Simulation summary

At the r2SCAN+rVV10 level, CuFeCl6 (space group P2/c) shows a net magnetic moment of 0.88 μB per atom. According to DFT-r2SCAN, CALYO (CaYAlO4) (space group P4/nmm, tetragonal) has a net magnetic moment of 0.00 μB per atom. At the r2SCAN+rVV10 level, TaNbS2Cl6 (space group P-1, triclinic) shows a net magnetic moment of 0.00 μB per atom. At the r2SCAN+rVV10 level, CsReCl4 (space group P4/mmm, tetragonal) shows a net magnetic moment of 0.00 μB per atom. According to DFT-PBE, bismuth monotelluride (BiTe) (space group Fm-3m, cubic) has a net magnetic moment of 0.00 μB per atom. At the r2SCAN+rVV10 level, KH3C2O6 (space group R-3) shows a net magnetic moment of 0.00 μB per atom. According to DFT-r2SCAN, V2N3 (space group P-3m1, trigonal) (remark: the magnetic order is undecided) has a net magnetic moment of 0.20 μB per atom. According to DFT-PBE, YCo3Zn2 (space group P6/mmm, hexagonal) has a net magnetic moment of 0.58 μB per atom. According to DFT-PBE, Y3Cu7S8 (space group P3m1, trigonal) has a net magnetic moment of 0.00 μB per atom. At the r2SCAN+U level, NaWF4 (space group P2/c, monoclinic) shows a net magnetic moment of 0.00 μB per atom. According to DFT-r2SCAN, Bi2Si2O7 (space group C2, monoclinic) has a net magnetic moment of 0.00 μB per atom. According to DFT-r2SCAN, ScMn4Al8 (space group I4/mmm, tetragonal) has a net magnetic moment of 0.00 μB per atom. As measured, LaFeO3 (Pnma) has a saturation moment per atom of 0.0088 μB (orthorhombic perovskite, single crystal, in a saturating field, weak ferromagnetic moment of canted antiferromagnet). At the r2SCAN+U level, lanthanum orthoferrite (LaFeO3) shows a net magnetic moment of 0.00 μB per atom. At the r2SCAN+rVV10 level, ordered YI0.5Cl2.5 (space group Amm2, orthorhombic) shows a net magnetic moment of 0.00 μB per atom. According to DFT-r2SCAN, L10 NiPd has a net magnetic moment of 0.60 μB per atom. At the DFT-HSE06 level, NaSc(CO3)2 (space group R-3) shows a net magnetic moment of 0.00 μB per atom. At the DFT-PBE level, Mn2O2(SO4) (space group P-42m, tetragonal) shows a net magnetic moment of 0.00 μB per atom. According to DFT-r2SCAN, LuMg2Cr3S8 (space group R-3m, rhombohedral) has a net magnetic moment of 0.00 μB per atom. According to DFT-r2SCAN, Cu3Fe2Te2O12 (space group P1, triclinic) has a net magnetic moment of 0.00 μB per atom. At the r2SCAN+U level, Tl3Cr(O2)4 (space group I-42m, tetragonal) shows a net magnetic moment of 0.00 μB per atom. According to DFT-r2SCAN, Ca2Hg3In3 (space group Im-3m, cubic) has a net magnetic moment of 0.00 μB per atom. According to HSEsol, K2MgZnP2 (space group P-4m2) has a net magnetic moment of 0.00 μB per atom. According to DFT-r2SCAN, La2Mn3RuSi4 (space group C2/m, monoclinic) has a net magnetic moment of 0.00 μB per atom. According to r2SCAN+rVV10, Ba2CuO2I2 (space group P21/m, monoclinic) has a net magnetic moment of 0.00 μB per atom. According to DFT-r2SCAN, GdPd2PtB (space group P4mm) has a net magnetic moment of 0.00 μB per atom. According to r2SCAN+rVV10, SiCl (space group P-3m1) has a net magnetic moment of 0.00 μB per atom. At the DFT-r2SCAN level, ReCl2 (space group R-3m) shows a net magnetic moment of 0.33 μB per atom. At the DFT-r2SCAN level, Ca3Mn5O12 (space group R3, rhombohedral) (remark: the magnetic order is undecided) shows a net magnetic moment of 0.05 μB per atom. At the DFT-HSE06 level, RbScInSe3 (space group C2/m) shows a net magnetic moment of 0.00 μB per atom. According to DFT-r2SCAN, CaMn4Zn4Ge4 (space group Imm2, orthorhombic) has a net magnetic moment of 0.00 μB per atom. At the DFT-PBE level, MgAs2O4 (space group P21, monoclinic) shows a net magnetic moment of 0.00 μB per atom. According to DFT-r2SCAN, KCrH3 (space group Pm-3m, cubic) has a net magnetic moment of 0.80 μB per atom.